Computed values

Calculations on Cs4CdU3O12 (Im-3m) with r2SCAN meta-GGA yield an energy above the ground-state hull of 30 meV per atom, a cohesive energy of 5.47 eV per atom, a density ρ of 7.59 g/cm^3 and a formation energy with SOC of -2.792 eV per atom.

Calculations on monoclinic AgAuF<sub>4</sub> (No. 15) with r²SCAN+rVV10 yield a stiffness matrix element C<sub>11</sub> of 62.9 GPa, a stiffness matrix element C<sub>12</sub> of 37.3 GPa, a stiffness matrix element C<sub>13</sub> of 37.7 GPa, a stiffness matrix element C<sub>22</sub> of 78.2 GPa, a stiffness matrix element C<sub>23</sub> of 50.3 GPa and a stiffness matrix element C<sub>33</sub> of 52.4 GPa.

With r2SCAN meta-GGA, we obtain for orthorhombic CuFeNi (No. 44) a CIELAB lightness L* of 82, a color coordinate a* of -1, a CIELAB b* (+ yellow, − blue) of 0.00 and a C*<sub>ab</sub> of 1.

Calculations on Cs2Zr7CI18 (R-3) with r²SCAN+rVV10 shifted to the HSE06 gap yield a calculated blueshift of the absorption onset from the bandgap of 0.10 eV, an E<sub>onset</sub> (direct absorption, α = 10/μm) of 1.46 eV, an absorption coefficient at 589 nm from direct transitions of 0.072 per μm and a limiting efficiency of a 0.5-micrometre-thick solar cell based on the direct absorption spectrum of 3.1 %.